Computed values

With ωB97X-D3(BJ), we obtain for the product complex of the gas-phase ligand exchange NbF5 + SiH(CH3)3 → NbHF4 + SiF(CH3)3 (singlet) a distance between the Nb and F atoms whose bond is broken in the reaction of 2.34 angstrom, a niobium-fluorine bond order from Mayer analysis for the bond that the reaction breaks of 0.18, a distance between the Si and H atoms whose bond is broken in the reaction of 3.92 angstrom, a silicon-hydrogen bond order from Mayer analysis for the bond that the reaction breaks of 0.00, a niobium–hydrogen distance for the bond that the reaction forms of 1.73 angstrom and a bond order (Mayer) of the Nb–H bond formed on going from reactants to products of 0.96. Calculations on gaseous NbF4 with PBE0-D3(BJ) yield a Nb-L bond length (L bound through F) of 1.856 angstrom, an IAO atomic charge at the Nb centre of 1.89 e and a Bader charge of the central Nb atom of 2.62 e. With ωB97X-D3(BJ), we obtain for gaseous NbFCl (name: chlorofluoroniobium) an internuclear separation R(Nb–F) of 1.881 angstrom, an internuclear separation R(Nb–Cl) of 2.303 angstrom and a chlorine–niobium–fluorine angle of 158 deg. With ωB97X-D3(BJ), we obtain for gaseous NbFCl3⁻ (triplet, anion of: trichlorofluoroniobium) an internuclear separation R(Nb–F) of 1.928 angstrom, a distance between the central Nb atom and a coordinating Cl atom of 2.389 angstrom, a Cl–Nb–Cl angle of 107 deg, a smallest angle between Nb–Cl and Nb–F bonds at the same Nb atom of 111 deg and a maximum Cl–Nb–F valence angle of 112 deg. Calculations on the transition state of the gas-phase ligand exchange NbF5 + SiH2Cl2 → NbClF4 + SiH2ClF (singlet path) with ωB97X-D3(BJ) yield a Nb-F distance (breaking bond) of 2.11 angstrom, a Nb-F Mayer bond order (breaking bond) of 0.35, a Si-Cl distance (breaking bond) of 2.42 angstrom, a Si-Cl Mayer bond order (breaking bond) of 0.55, a r(Nb–Cl) for the bond being formed of 2.47 angstrom and a Mayer bond order of the incipient Nb···Cl bond of 0.66. Calculations on the bimolecular gas-phase exchange NbF5 + Al(CH3)3 → Nb(CH3)F4 + Al(CH3)2F with ωB97X-D3(BJ) yield a Nb–F bond distance (reacting bond, first reactant) of 1.87 angstrom, a Mayer bond order (MBO) of the reactive Nb–F bond in the first reactant of 0.93, a Nb Hirshfeld charge (first reactant) of 1.16 e, a bond distance d(Al–C) (reactant 2, reacting bond) of 1.96 angstrom, a MBO of the reacting Al–C bond in reactant 2 of 1.05 and an aluminum partial charge in reactant 2 (Hirshfeld scheme) of 0.59 e. Calculations on a gas-phase ligand-exchange intermediate (reactants NbF5 + Al(CH3)2Cl, products NbClF4 + Al(CH3)2F) (singlet state, old and new bonds both present) with ωB97X-D3(BJ) yield a distance between the Nb and F atoms whose bond is broken in the reaction of 2.07 angstrom, a niobium-fluorine bond order from Mayer analysis for the bond that the reaction breaks of 0.41, a distance between the Al and Cl atoms whose bond is broken in the reaction of 2.33 angstrom, an aluminum-chlorine bond order from Mayer analysis for the bond that the reaction breaks of 0.53, a niobium–chlorine distance for the bond that the reaction forms of 2.52 angstrom and a bond order (Mayer) of the Nb–Cl bond formed on going from reactants to products of 0.65. With PBE0-D3(BJ), we obtain for gaseous NbF a Nb-L bond length (L bound through F) of 1.873 angstrom, an IAO atomic charge at the Nb centre of 0.50 e and a Bader charge of the central Nb atom of 0.70 e. With PBE0-D3(BJ), we obtain for gaseous NbF4(OiPr) a Nb-L bond length (L bound through F) of 1.867 angstrom, a Nb-L bond length (L bound through O) of 1.802 angstrom, an IAO atomic charge at the Nb centre of 2.09 e and a Bader charge of the central Nb atom of 3.06 e. With ωB97X-D3(BJ), we obtain for the entrance-channel complex of the gas-phase NbF5 + Al(CH3)2Cl → NbClF4 + Al(CH3)2F exchange reaction (singlet state) a distance between the Nb and F atoms whose bond is broken in the reaction of 2.10 angstrom, a niobium-fluorine bond order from Mayer analysis for the bond that the reaction breaks of 0.36, a distance between the Al and Cl atoms whose bond is broken in the reaction of 2.10 angstrom, an aluminum-chlorine bond order from Mayer analysis for the bond that the reaction breaks of 1.18, a niobium–chlorine distance for the bond that the reaction forms of 4.32 angstrom and a bond order (Mayer) of the Nb–Cl bond formed on going from reactants to products of 0.00. Calculations on the transition state of the gas-phase ligand exchange NbF5 + BCl3 → NbClF4 + BCl2F (singlet path) with ωB97X-D3(BJ) yield a Nb-F distance (breaking bond) of 1.94 angstrom, a Nb-F Mayer bond order (breaking bond) of 0.65, a B-Cl distance (breaking bond) of 1.84 angstrom, a B-Cl Mayer bond order (breaking bond) of 0.97, a r(Nb–Cl) for the bond being formed of 2.70 angstrom and a Mayer bond order of the incipient Nb···Cl bond of 0.43. With ωB97X-D3(BJ), we obtain for the gas-phase ligand exchange via proton transfer NbF5 + HN(CH3)2 → Nb(N(CH3)2)F4 + HF a Nb–F bond distance (reacting bond, first reactant) of 1.87 angstrom, a Mayer bond order (MBO) of the reactive Nb–F bond in the first reactant of 0.93, a Nb Hirshfeld charge (first reactant) of 1.16 e, a bond distance d(H–N) (reactant 2, reacting bond) of 1.01 angstrom and a MBO of the reacting H–N bond in reactant 2 of 0.98. Calculations on the activated complex of the gas-phase reaction in which SiH4 silylates NbF5 to yield Nb(SiH3)F4 and HF (singlet-state reaction) with ωB97X-D3(BJ) yield a Nb-F distance (breaking bond) of 2.22 angstrom, a Nb-F Mayer bond order (breaking bond) of 0.38, a H-Si distance (breaking bond) of 1.94 angstrom, a H-Si Mayer bond order (breaking bond) of 0.26, a r(Nb–Si) for the bond being formed of 2.67 angstrom and a Mayer bond order of the incipient Nb···Si bond of 0.79. With ωB97X-D3(BJ), we obtain for the NbF5 + HCl → NbClF4 + HF TS (protolysis, gas phase) (singlet-state reaction) a Nb-F distance (breaking bond) of 2.08 angstrom, a Nb-F Mayer bond order (breaking bond) of 0.49, a H-Cl distance (breaking bond) of 1.52 angstrom, a H-Cl Mayer bond order (breaking bond) of 0.52, a r(Nb–Cl) for the bond being formed of 2.58 angstrom and a Mayer bond order of the incipient Nb···Cl bond of 0.59. Calculations on the gas-phase ligand exchange via proton transfer NbF5 + CH3CH(CH3)OH → Nb(CH3CH(CH3)O)F4 + HF with ωB97X-D3(BJ) yield a Nb–F bond distance (reacting bond, first reactant) of 1.87 angstrom, a Mayer bond order (MBO) of the reactive Nb–F bond in the first reactant of 0.93, a Nb Hirshfeld charge (first reactant) of 1.16 e, a bond distance d(H–O) (reactant 2, reacting bond) of 0.96 angstrom and a MBO of the reacting H–O bond in reactant 2 of 0.98. Calculations on gaseous NbFCl3⁺ (singlet, cation of: trichlorofluoroniobium) with ωB97X-D3(BJ) yield an internuclear separation R(Nb–F) of 1.796 angstrom, a distance between the central Nb atom and a coordinating Cl atom of 2.185 angstrom, a Cl–Nb–Cl angle of 109 deg and a chlorine–niobium–fluorine angle of 110 deg. Calculations on a gas-phase ligand-exchange intermediate (reactants NbF5 + AlCl3, products NbClF4 + AlCl2F) (singlet state, old and new bonds both present) with ωB97X-D3(BJ) yield a distance between the Nb and F atoms whose bond is broken in the reaction of 2.10 angstrom, a niobium-fluorine bond order from Mayer analysis for the bond that the reaction breaks of 0.36, a distance between the Al and Cl atoms whose bond is broken in the reaction of 2.24 angstrom, an aluminum-chlorine bond order from Mayer analysis for the bond that the reaction breaks of 0.69, a niobium–chlorine distance for the bond that the reaction forms of 2.57 angstrom and a bond order (Mayer) of the Nb–Cl bond formed on going from reactants to products of 0.59.